{"compound": "ScRuNiGa", "space_group": "F-43m, cubic", "method": "GAM", "formation energy [eV per atom]": -0.59}
{"compound": "ScNb2Mg", "space_group": "P4/mmm, tetragonal", "method": "optB86b-vdW", "formation energy [eV per atom]": 0.21}
{"compound": "Zr2N", "space_group": "P-3m1, trigonal", "method": "r²SCAN", "formation energy [eV per atom]": -1.35}
{"compound": "TaVCN", "space_group": "P-3m1", "method": "r²SCAN", "formation energy [eV per atom]": -0.69}
{"compound": "TaHfWMo", "space_group": "P4mm, tetragonal", "method": "LDA", "formation energy [eV per atom]": -0.03}
{"compound": "VGa", "space_group": "Cmcm, orthorhombic", "method": "RPA@r2SCAN", "remark": "doubtful: it includes the strain energy of another functional's geometry", "formation energy [eV per atom]": -0.20}
{"compound": "La2CdCuSi2", "space_group": "P-6m2", "method": "MACE-MPA-0 (machine-learned potential)", "formation energy [eV per atom]": -0.55}
{"compound": "Ca2PdCu", "space_group": "Fm-3m, cubic", "method": "PBEsol", "formation energy [eV per atom]": -0.32}
{"compound": "KSe8", "space_group": "I-4m2", "method": "r²SCAN", "formation energy [eV per atom]": -0.13}
{"compound": "Cs2LuAgBr6", "space_group": "Fm-3m, cubic", "method": "HSE06", "formation energy [eV per atom]": -1.79}
{"compound": "HfAg5", "space_group": "P4/mmm, tetragonal", "method": "PBEsol", "formation energy [eV per atom]": 0.01}
{"compound": "Y4AlGaSi4", "space_group": "C2/m", "method": "r2SCAN-L", "formation energy [eV per atom]": -0.71}
{"compound": "Y3PdZn2", "space_group": "P4/mmm, tetragonal", "method": "AM05", "formation energy [eV per atom]": -0.52}
{"compound": "LiTaRuGe", "space_group": "F-43m, cubic", "method": "RPA@r2SCAN", "formation energy [eV per atom]": -0.43}
{"compound": "GaInP2", "space_group": "C2/m, monoclinic", "method": "LDA", "formation energy [eV per atom]": -0.20}
{"compound": "SrCa3O8", "space_group": "P2, monoclinic", "method": "HSE06", "formation energy [eV per atom]": -1.96}
{"compound": "BaPdGa", "space_group": "P-6m2, hexagonal", "method": "WC", "formation energy [eV per atom]": -0.59}
{"compound": "pyrite-type Ir3Te8", "space_group": "R-3, rhombohedral", "method": "HSE06", "remark": "doubtful: it includes the strain energy of another functional's geometry", "formation energy [eV per atom]": -0.39}
{"compound": "SrAl2C2", "space_group": "P-3m1, trigonal", "method": "r2SCAN+SOC", "formation energy [eV per atom]": -0.27}
{"compound": "Zr4AgAl3", "space_group": "I4/mmm, tetragonal", "method": "LDA", "formation energy [eV per atom]": -0.39}
{"compound": "chalcopyrite AgGaS2", "space_group": "I-42d, tetragonal", "method": "PBEsol", "formation energy [eV per atom]": -0.52, "experimental value": "formation enthalpy = -302.8 kJ/mol (298 K, EMF)"}
{"compound": "Cd8S3SeTe4", "space_group": "P3m1, trigonal", "method": "r²SCAN", "formation energy [eV per atom]": -0.64}
{"compound": "rock-salt SnSb", "space_group": "Fm-3m, cubic", "method": "TM", "formation energy [eV per atom]": -0.07}
{"compound": "CdSnS2", "space_group": "P4/mmm", "method": "vdW-DF-cx", "formation energy [eV per atom]": -0.58}